Simulation summary

With LAK ΔSCF on r2SCAN geometries, we obtain for a Zn atom (neighbours O at 1.95, 2.02 and 2.15 Å; H at 1.63 Å; nearest metal Zn at 3.09 Å; 1.63 Å from the defect) at two interstitial H from a split H2 (charge 0; as one H on metal and a hydroxyl; the metals nearest to either H are Zn at 1.6 Å, Zn at 1.7 Å, Zn at 2.5 Å, Zn at 2.5 Å and In at 2.7 Å) in non-crystalline In-Zn oxide of metal composition In:Zn = 1:3 (remark: not checked against measurements; a learned potential made the glass; includes a lasting rearrangement of the glass) a zinc 2p core-level binding energy minus its mean value in the film without defects of 0.23 eV. Calculations on a Zn atom (with a share of the trapped electrons; neighbours O at 1.93, 1.98 and 2.08 Å; nearest metal Zn at 2.43 Å; 1.8 Å from the defect) at an O vacancy (charge 0; the missing O was bonded to 1 Ga and 3 Zn; nearest metals Zn at 1.4 Å, Zn at 1.8 Å, Zn at 1.8 Å, Ga at 3.2 Å and Zn at 3.2 Å) in non-crystalline Ga-Zn oxide of metal composition Ga:Zn = 1:2 with r2SCAN ΔSCF (remark: not checked against measurements; a learned potential made the glass; includes a lasting rearrangement of the glass) yield a zinc 2p core-level binding energy minus its mean value in the film without defects of -0.07 eV. With r2SCAN ΔSCF, we obtain for a Zn atom (with a share of the trapped electrons; neighbours O at 1.96, 2.04 and 2.07 Å; nearest metal Zn at 2.36 Å; 3.18 Å from the defect) at interstitial H (charge -1; as a hydroxyl; nearest metals Zn at 2.3 Å, In at 2.5 Å, Ga at 2.8 Å, In at 3.0 Å and Zn at 3.2 Å) in amorphous In-Ga-Zn oxide (In:Ga:Zn = 5:1:6) (remark: not checked against measurements; a learned potential made the glass; it may ionize in a larger cell; metals trap two of the electrons, and in HSE06 such forms are almost never as stable as charge +1; includes a lasting rearrangement of the glass; without the cell's charged background, about 0.2 eV higher per unit of positive charge) a zinc 2p core-level binding energy minus its mean value in the film without defects of -0.12 eV. Calculations on a Zn atom (neighbours O at 1.95, 1.97, 2.00 and 2.04 Å; nearest metal Ga at 3.04 Å; 2.01 Å from the defect) at an O vacancy (charge +2; the missing O was bonded to 2 Ga and 1 Zn; nearest metals Ga at 1.6 Å, Ga at 2.0 Å, Zn at 2.0 Å, Zn at 3.0 Å and Zn at 3.4 Å) in non-crystalline Ga-Zn oxide of metal composition Ga:Zn = 1:1 with LAK ΔSCF on r2SCAN geometries (remark: not checked against measurements; a learned potential made the glass; includes a lasting rearrangement of the glass; without the cell's charged background, about 0.2 eV higher per unit of positive charge) yield a zinc 2p core-level binding energy minus its mean value in the film without defects of -0.01 eV. With HSE06 ΔSCF on r2SCAN geometries, we obtain for a Zn atom (neighbours O at 1.93, 1.94 and 1.94 Å; H at 1.66 Å; nearest metal Zn at 2.80 Å; 1.66 Å from the defect) at an O vacancy with one H 2.4 Å away (charge -1; as H on metal; the missing O was bonded to 3 In and 1 Ga; the metals nearest to the vacant site are Ga at 1.4 Å, In at 1.9 Å, In at 2.1 Å, In at 2.5 Å and Ga at 3.4 Å) in amorphous InGaZnO4 (remark: not checked against measurements; a learned potential made the glass; it may ionize in a larger cell; metals trap two of the electrons, and in HSE06 such forms are almost never as stable as charge +1; without the cell's charged background, about 0.2 eV higher per unit of positive charge) a zinc 2p core-level binding energy minus its mean value in the film without defects of -0.11 eV. With HSE06 ΔSCF on r2SCAN geometries, we obtain for a Zn atom (neighbours O at 1.96, 2.04, 2.04 and 2.05 Å; nearest metal In at 3.07 Å; 2.5 Å from the defect) at interstitial H (charge +1; as a hydroxyl; nearest metals Zn at 2.5 Å, Zn at 2.5 Å, Zn at 2.6 Å, In at 2.7 Å and In at 3.2 Å) in a-InGaZnO (In:Ga:Zn = 2:1:3) (remark: not checked against measurements; a learned potential made the glass; includes a lasting rearrangement of the glass; without the cell's charged background, about 0.2 eV higher per unit of positive charge) a zinc 2p core-level binding energy minus its mean value in the film without defects of 0.62 eV. With r2SCAN ΔSCF, we obtain for a Zn atom (neighbours O at 1.87, 1.90, 1.97 and 2.29 Å; nearest metal Ga at 2.91 Å) in a-InGaZnO (In:Ga:Zn = 1:3:6) (defect-free, quenched sample 5) (remark: not checked against measurements; a learned potential made the glass) a zinc 2p core-level binding energy minus its mean value in the film without defects of 0.47 eV. Calculations on a Zn atom (neighbours O at 1.97, 1.98 and 2.01 Å; H at 1.64 Å; nearest metal Zn at 2.93 Å; 1.64 Å from the defect) at an O vacancy holding one H (charge -1; as H on metal; the missing O was bonded to 2 In and 2 Zn; nearest metals Zn at 1.8 Å, Zn at 2.0 Å, In at 2.3 Å, In at 2.7 Å and Zn at 3.4 Å) in non-crystalline In-Zn oxide of metal composition In:Zn = 1:5 with HSE06 ΔSCF on r2SCAN geometries (remark: not checked against measurements; a learned potential made the glass; it may ionize in a larger cell; metals trap two of the electrons, and in HSE06 such forms are almost never as stable as charge +1; without the cell's charged background, about 0.2 eV higher per unit of positive charge) yield a zinc 2p core-level binding energy minus its mean value in the film without defects of 0.02 eV.